Simulation summary

Y4Au3Zn (P4/mmm), Sn substituting for Zn, 1 in 4 by DFT (r2SCAN) => density of states within about 0.4 eV of the Fermi level 0.599 states/eV per atom
tetragonal Y$_2$Ni$_4$Ga$_3$Si (P-4m2), neutral yttrium-site vacancy, 30 atoms/cell by hybrid DFT (HSE06) => density of states within about 0.4 eV of the Fermi level 0.463 states/eV per atom
rhombohedral Ca$_3$Au$_4$Sn (R-3m), platinum substituting for gold (14-fold site), 1 of 16 replaced by DFT (LDA) => density of states within about 0.4 eV of the Fermi level 0.410 states/eV per atom
monoclinic Ta$_2$W$_3$S$_5$Se$_5$ (Cm), tellurium substituting for selenium (site 1 of 5), 1 of 15 replaced by optB86b-vdW => density of states within about 0.4 eV of the Fermi level 0.264 states/eV per atom
AuAl (P-31m), Cd substituting for Al, 1 in 18 by r2SCAN+SOC => density of states within about 0.4 eV of the Fermi level 0.214 states/eV per atom
trigonal HfPtSe$_2$Te$_2$ (P-3m1), bismuth substituting for tellurium, 1 of 8 replaced by r2SCAN+rVV10+SOC => density of states within about 0.4 eV of the Fermi level 0.221 states/eV per atom
monoclinic TiCo$_2$Al$_5$ (P2/m) by HISS => density of states within about 0.4 eV of the Fermi level 0.324 states/eV per atom
Hf3Fe2Ni (P4/mmm), neutral Ni vacancy, 24-atom cell by HSE12 => density of states within about 0.4 eV of the Fermi level 0.370 states/eV per atom
rhombohedral La$_8$As$_3$PS$_4$ (R-3m), tellurium substituting for sulfur (site 2 of 2), 1 of 8 replaced by HISS => density of states within about 0.4 eV of the Fermi level 0.308 states/eV per atom
orthorhombic MgZr$_2$In$_5$ (Pbam), lead substituting for indium (site 2 of 3), 1 of 20 replaced by TM => density of states within about 0.4 eV of the Fermi level 0.466 states/eV per atom
triclinic Pt$_2$S$_3$Te (P1) by r2SCAN+D3(BJ) => density of states within about 0.4 eV of the Fermi level 0.177 states/eV per atom
C38-type MnAlGe, indium substituting for germanium, 1 of 8 replaced by DFT (LDA) => density of states within about 0.4 eV of the Fermi level 0.448 states/eV per atom, spin polarisation near the Fermi level 3.61 %, net spin moment of the cell 17.53 μB, largest spin moment on one atom 2.422 μB
Mg2LaPt (Cmcm) by DFT (LDA) => density of states within about 0.4 eV of the Fermi level 0.592 states/eV per atom
tetragonal WRuCo$_2$ (P4/mmm), neutral ruthenium-site vacancy, 32 atoms/cell by DFT (r2SCAN) => density of states within about 0.4 eV of the Fermi level 0.779 states/eV per atom
Heusler Ni$_2$CuSb, neutral nickel-site vacancy, 32 atoms/cell by vdW-DF3-opt1 => density of states within about 0.4 eV of the Fermi level 0.534 states/eV per atom
orthorhombic Ti$_2$Ga (Cmcm), hafnium substituting for titanium (next to 6 Ga and 6 Ti), 12.5% Hf-doped by r2SCAN+SOC => density of states within about 0.4 eV of the Fermi level 0.885 states/eV per atom